[r²SCAN] Tl2Ni(CN)4 (P21/c): C44 = 5.4 GPa, C55 = 10.2 GPa, C66 = 5.2 GPa, C15 = -6.6 GPa, C25 = 1.2 GPa, C35 = -5.4 GPa